Computed values

When the reaction CuI* + Al* → AlI* + Cu* on Al-terminated θ-CuAl2(001) precovered with 15.7 Al per nm² (surface cell area 1.46 nm²) is calculated with rev-vdW-DF2 (remark: the surface itself rearranges; the barrier may be too low, as DFT didn't follow the whole path; DFT didn't follow the whole path), the Cu-I distance in the transition state (breaking bond) is 2.67 Å, the I-Al distance in the transition state (forming bond) is 3.42 Å, the magnitude of the transition state's imaginary frequency (rigid slab) is 6 cm-1, the net Bader charge on the adsorbate in the transition state is -1.47 e and the zero-point correction to the forward barrier is -0.01 eV.